Simulation summary

Compound; Symmetry; Case; Functional; Remark; Result
amorphous In-Ga mixed oxide with a molar In-to-Ga ratio of 1:5; -; O atom (of those within 4 Å) whose 1s level changes most at an O vacancy holding one H (charge +1); LAK ΔSCF on r²SCAN geometries; "not checked against measurements; a learned potential made the glass; without the cell's charged background, about 0.2 eV higher per unit of positive charge; some sites aren't minima in HSE06; some sites include a lasting rearrangement of the glass"; "O 1s BE shift vs. the defect-free film's O mean (average of 24 sites) 0.28 eV; O 1s core-level binding energy shift relative to the O average in the defect-free film (minimum over 24 sites) -0.51 eV; O 1s BE shift vs. the defect-free film's O mean (highest of 24 sites) 0.86 eV; site-averaged O 1s CLS in 3-fold gallium coordination (11 sites, site BE minus mean O BE in the defect-free film) 0.27 eV; average O 1s BE shift for the 10 sites with 1 In and 2 Ga nearest neighbors (vs. the O mean in the defect-free film) 0.28 eV"
gaseous MnCp(CO)2(PH3); -; name: dicarbonyl(cyclopentadienyl)(phosphine)manganese; ωB97M-V without VV10//ωB97X-D3(BJ); -; μ 3.04 D
cobalt disilicide; Fm-3m, No. 225; (111) cleavage with Hf replacing Co atoms at the fracture plane, fluorite-type structure, 2.05 Hf per nm² (1 per 4 primitive surface cells), charge-neutral cell, cleaved between atomic planes 1.53 Å apart, Si-terminated on both sides; r²SCAN+rVV10 on r²SCAN geometries; not checked against measurements; "change in rigid work of separation per Hf atom relative to the pure crystal -0.84 eV; σ_max of the rigid traction–separation curve (estimated at the r²SCAN peak position) 29.6 GPa; peak traction change Δσ_max/σ_max,0 relative to the pure crystal (estimated at the r²SCAN peak opening) -7.0 %"
(101) face of alpha-cristobalite SiO2 carrying 4.9 hydroxyls per square nanometre as single silanols; -; "O atom (in C5H15N2O3Sn; bonded to O and Sn) of the adsorbed product of the step O-SnMe(NMe2)2* + O3 → O-Sn(NMe2)2(OOOMe)* (earlier: SnMe(NMe2)3 binds at O-H and loses NMe2 as HNMe2), adsorbed at an areal density of 0.61/nm²"; r²SCAN+rVV10; the product may have lower forms; "bond length d(O-O) 1.44 Å; bonded O–Sn distance 2.03 Å; height above the topmost non-hydrogen atom of the adsorbate-free surface 2.8 Å"
CHC(CF3)O(a) → CC(CF3)O(a) + H(a) on the Rh(100) facet; -; -; r²SCAN+rVV10//rev-vdW-DF2; the same calculation in rev-vdW-DF2 missed its lab check; barrier height from the adsorbed reactant to the transition state 0.91 eV
the reactant complex of the gas-phase protolysis Sc(MeCp)3 + CH3OH → Sc(CH3O)(MeCp)2 + MeCpH; -; "singlet; MeCpH: 1-methylcyclopentadiene"; PBE0-D3(BJ)//ωB97X-D3(BJ); not checked against measurements; H_rel (298 K, separated reactants as zero) -58.7 kJ/mol
gallium(III) nitride; -; nitrogen-germanium pair (N_i–Ge_Ga), total spin moment of 2 μB in the +2 charge state and 1 μB in the +1 charge state; HISS; "the pair isn't bound at some charges; such values missed their lab check"; full width at half maximum of the emission band at 0 K for electron capture at charge +2 0.55 eV
m-hafnium dioxide; -; beryllium dopant on a hafnium site (Be_Hf), charge -1, spin 1/2, about C1 symmetry, nucleus: Hf with 7 O at 2.02 to 2.34 Å, 2.11 Å from the atom with the most spin; PBEsol on HSE06 geometries; this charge is never the stable one; Voronoi spin population of the atom -0.010 electrons
H3PO4-mediated In–O bond scission in the In2O3 model cluster InF2(H2O)-OIn(OH)2(H2O) in water; -; 3 additional explicit water molecules, 1 M etchant, pathway in which the metal first binds the incoming group; LC-ωPBE-D3(BJ)/SMD//B3LYP-D4; "this method missed its lab check; the change with temperature is unreliable; the metal has fewer neighbors than in many solids, so may react far more easily than its film; the metal may hold too few waters; ωB97M-V's barriers on metals are below measured ones; forms with a further bridge, which can be much lower, were left out"; "base-10 logarithm of the per-bond Eyring rate in s⁻¹ at 80 °C and an etchant concentration of 1 mol L⁻¹ 7.9; base-10 logarithm of the per-bond Eyring rate in s⁻¹ at 160 °C and an etchant concentration of 1 mol L⁻¹ 8.7"
(Ga, Gd)-codoped AlN in the rocksalt structure (16.7% and 16.7% of cation sites, respectively); -; no applied stress, one SQS realization with cell contents Al32Ga8Gd8N48; PBEsol; the same calculation in r2SCAN+rVV10 missed its lab check; energy relative to the wurtzite-type (B4) structure 357.2 meV per formula unit
gaseous Ir(Me-amd)(CO)2; -; 10 Pa in 100 Pa of N2, Me-amd: N,N'-dimethylacetamidinate; unimolecular rate theory on CCSD(T)//PBE0-D3(BJ); the same calculation in ωB97M-V missed its lab check on main-group rates; decadic logarithm of the maximum total rate coefficient for single-step unimolecular decomposition in s⁻¹ at 400 °C -2.5
transition state of the gas-phase oxidative addition RhCp + H2S → RhHCp(SH); -; triplet channel; ωB97X-D3(BJ); -; "length of the S-H bond being cleaved 1.72 Å; Mayer bond order of the breaking S–H bond 0.42; interatomic distance R(Rh-S) of the incipient bond 2.28 Å; MBO of the forming Rh–S bond 0.82; interatomic distance R(Rh-H) of the incipient bond 1.62 Å; MBO of the forming Rh–H bond 0.55"
β-Si3N4(0001) with 6.0 F and 6.0 NH per nm², after adsorbing 4.0 HF per nm²; -; 1.50 nm² cell; HSE06//r²SCAN+rVV10; a rebuilt layer, which a real surface needn't reach; change in the vacuum level from the unmodified surface, with potentials aligned deep in the slab -0.29 eV
amorphous Ga-Zn mixed oxide with a molar Ga-to-Zn ratio of 1:5; -; O atom (bonded to 1 Ga and 3 Zn at 1.85 to 2.09 Å), quenched sample no. 5, free of defects; HSE06 on r²SCAN geometries; "such values missed their lab check; a learned potential made the glass; the sign means little, as η is near 1"; ¹⁷O NMR quadrupolar coupling parameter C_Q 2.87 MHz
amorphous In-Ga mixed oxide with a molar In-to-Ga ratio of 1:2; -; O atom (bonded to 3 Ga at 1.84 to 2.04 Å), quenched sample no. 8, free of defects; HSE06 on r²SCAN geometries; "such values missed their lab check; a learned potential made the glass"; ¹⁷O NMR quadrupolar coupling parameter C_Q 4.34 MHz
hafnium zirconate; Pc, No. 7; strontium-nitrogen pair (Sr_Hf–N_O), polar orthorhombic phase, Hf and Zr in alternate (001) planes, charge +2, spin 1/2, on the O site with 2 Hf and 1 Zr at a mean 2.11 Å, about C1 symmetry, nucleus: O with 1 N at 1.32 Å, 1 Hf at 2.17 Å, 1 Zr at 2.44 Å and 1 Sr at 2.49 Å, 1.32 Å from the atom with the most spin; r²SCAN on HSE06 geometries; -; "quadrupolar coupling constant χ of oxygen-17 -11.9 MHz; Voronoi spin population of the atom 0.176 electrons"